Calculated properties

zinc-blende GaP [F-43m], O on P's site next to interstitial H, charge +1, spin 1/2, about Cs symmetry, nucleus: P with 4 Ga at 2.35 to 2.36 Å, 5.82 Å from the atom with the most spin, mean of 2 alike by PBEsol on HSE06 geometries (remark: this charge is never the stable one; the isotropic part lacks core polarization; in a test radical the isotropic part was over 25% off the all-electron value) → ³¹P Fermi contact hyperfine constant 36.5 MHz, ³¹P dipolar HFC A_dip (A∥ = A_iso + 2A_dip) 5.99 MHz